Calculations on the reaction SiH2(g) → SiH2* (addition to dangling bonds; one Si atom bonds to the bare site) at a bare C atom on otherwise H-covered 4H-SiC(000-1) (a neighbouring C bears H, 0.98 nm² cell) with rev-vdW-DF2//r2SCAN+rVV10 (remark: not checked against measurements; a structure isn't fully relaxed) yield a reaction energy (from the separated reactants to the product) of -3.24 eV.
Calculations on the reaction SiMe3(OMe) → SiMe3* + OMe* (SiMe3(OMe) = methoxytrimethylsilane) on clean (111) facet of Cu (0.88 nm² of surface per supercell) with RPBE//r2SCAN+rVV10 (remark: not checked against measurements) yield a reaction energy (from the separated reactants to the adsorbed products) of 1.73 eV.